Computed values

| crystal | symmetry | case | theory | remark | result |
|---|---|---|---|---|---|
| MgZnSe2 | R-3m | - | PBE | without LO-TO splitting | highest optical phonon frequency at Γ 259 cm⁻¹ |
| BiSb3S6 | - | sheet, -0.8% biaxial strain in its plane | LDA | - | VBM depth below vacuum 5.94 eV |
| CdSn3O4 | P4mm | - | HSE06@PBE | - | calculated VBM–CBM gap 0.93 eV |
| HfVO4 | R-3m | - | PET-OMat-S (machine-learned potential) | - | lowest zone-center optical phonon frequency (negative if imaginary) 131.6 cm⁻¹ |
| ordered Ge0.5Si2Sn0.5C2 | P3m1 | - | GFN1-xTB (tight binding) | - | calculated VBM–CBM gap 0.00 eV |
| InScN2 | P3m1 | - | PBEsol | - | calculated density 5.273 g/cm3; mean nearest-neighbor separation 2.111 Å; a 3.535 Å; lattice constant c 5.463 Å; average Sc-site bond length (4 nearest neighbors) 2.103 Å |
| Cs2MoNaF6 | Fm-3m | -2.4% biaxial strain in the (111) plane | PBE | - | lowest zone-center optical phonon frequency (negative if imaginary) 66.69 cm⁻¹ |
| CdGeNAs | P3m1 | - | PBE | - | calculated density 5.629 g/cm3; mean nearest-neighbor separation 2.111 Å; a 3.810 Å; lattice constant c 6.429 Å; average As-site bond length (4 nearest neighbors) 2.560 Å |
| Cu2Cd | P6_3/mmc | -2% [11-20] uniaxial strain | PET-OMat-S (machine-learned potential) | - | atomic volume 14.7 A^3/atom |
| CaZrCd4Sb4 | P2/m | (001) in-plane biaxial strain of -1.5% | PBEsol | - | atomic volume 26.1 A^3/atom |
| double perovskite Ba2CdWO6 | Fm-3m | - | LAK | - | calculated VBM–CBM gap 3.55 eV |
| VW2CN2 | Cm | - | PBE | doubtful: it includes the strain energy of another functional's geometry | formation energy per atom -0.55 eV atom⁻¹ |